DFT results

1. Σ5(310) GB in Cu with S substituted at both the expanded site and the compressed site: PET-MAD (a learned potential) segregation energy per defect -0.956 eV, excess volume 1.94 Å
2. S-substituted (11-21) grain boundary of Ru (large-volume site): r2SCAN segregation energy per defect -1.96 eV, boundary energy -0.477 J/m², excess volume 0.631 Å, specific resistance 0.8413 fΩ m²
3. a Σ11(113) grain boundary in Cu with C in hole 1 and C in hole 3: PET-MAD (a learned potential) segregation energy per defect -0.425 eV, boundary energy -0.942 J/m², excess volume 1.28 Å
4. Σ27(552) grain boundary in Mo with S at interstitial site 1: LDA (Quantum ESPRESSO, on a learned potential's structure) segregation energy per defect -2.40 eV, boundary energy 1.15 J/m²